{"compound": "the gas-phase dissociative electron attachment e⁻ + TaO(NH2)3 → Ta(NH2)3⁻ + O", "method": "PBE0-D3(BJ)//ωB97X-D3(BJ)", "remark": "not checked against measurements", "thermochemical threshold energy at 0 K [eV]": 8.30}
{"compound": "the gas-phase reaction SnH3(nPr) → SnH2 + C3H8", "method": "r2SCAN-D4//PBE0-D3(BJ)", "remark": "not checked against measurements", "activation enthalpy at 298 K (one step) [kJ/mol]": 200.7}
{"compound": "Si(SiH₃)₂(OH)-SiH₃ + HF₂⁻ + NH₄⁺ (aqueous Si–Si cleavage, Si cluster model)", "system": "3 additional explicit water molecules, 1 M preassociated etchant, associative pathway", "method": "ωB97M-V/C-PCM//B3LYP-D4", "remark": "this method missed its lab check", "Gibbs energy barrier at 25 °C (largest rise from the reactants or any minimum reached first) [kJ/mol]": 89.2, "log10 of the Eyring rate per bond in s⁻¹ (25 °C, 1 mol/L of preassociated etchant)": -2.8}
{"compound": "Pca2₁ Hf₀.₅Zr₀.₅O₂ with 3.12% Ca on cation sites, compensated by vacancies on 1.56% of O sites", "system": "(001) thin film, in-plane biaxial strain +2%, one Zr₁₆Hf₁₅CaO₆₃ quasirandom supercell, homogeneous ferroelectric switching along the polar/spacer layer-exchange path", "method": "LDA", "remark": "the same calculation in r2SCAN+rVV10 missed its lab check; real films switch at far lower fields", "intrinsic coercive field from the path's steepest slope (forward) [MV/cm]": 36.0, "intrinsic coercive field from the path's steepest slope (backward) [MV/cm]": 26.9}
{"compound": "(10-14) surface of NiCl₂ with one extra NiCl₂ unit", "system": "reaction Ni* + 2 Cl* + 2 CO(g) → NiCl2(CO)2(g) at the added Ni atom (originally bonded to 4 Cl), surface unit cell of 1.44 nm²", "method": "r2SCAN+rVV10", "remark": "not checked against measurements", "overall reaction energy per atom removed [eV]": -0.56}
{"compound": "amorphous In-Ga-Zn oxide (In:Ga:Zn = 1:3:6)", "system": "Zn atom (bonded to 4 O at 1.97 to 1.99 Å), defect-free, quenched sample 4", "method": "LAK on r2SCAN geometries", "remark": "such values missed their lab check; a learned potential made the glass", "quadrupole coupling C_Q of ⁶⁷Zn [MHz]": -9.8}
{"compound": "free pair of neutral boron and copper atoms", "system": "lowest-energy state found, with respect to the isolated atoms", "method": "scalar-relativistic LDA", "remark": "not checked against measurements", "interaction energy (0.8 Å apart) [eV]": 51.43, "interaction energy (0.9 Å apart) [eV]": 29.89, "interaction energy (1 Å apart) [eV]": 17.40, "interaction energy (1.1 Å apart) [eV]": 9.680, "interaction energy (1.2 Å apart) [eV]": 4.635, "interaction energy (1.3 Å apart) [eV]": 1.279}
{"compound": "polar orthorhombic (Pca21) ZrO2 with La on 12.5% of the cation sites, Ti on 6.25% of the cation sites and compensating vacancies on 3.12% of the O sites", "system": "stress-free, one quasi-random Zr26La4Ti2O62 cell", "method": "HSE06", "remark": "not checked against measurements; the polar phase is strongly distorted", "mean optical permittivity": 4.63}